Simulation summary

SevenNet-0 (machine-learned potential) predicts that Mn5PtNi4 (P4/mmm, no. 123) has a lowest optical phonon at the zone centre (negative if imaginary) of 46.78 cm⁻¹.

GGA-PBEsol gives Ni12LiAl3 (P4/mmm) (remark: doubtful: it includes the strain energy of another functional's geometry) a formation energy of -0.31 eV per atom.

GGA-PBEsol predicts that Mg3SSeTe (Imm2, no. 44) has a calculated band gap of 1.86 eV.

GGA-PBE predicts that TaNbC2 (P-6, no. 174) (at 2 GPa) has a volume of 12.1 Å³ per atom.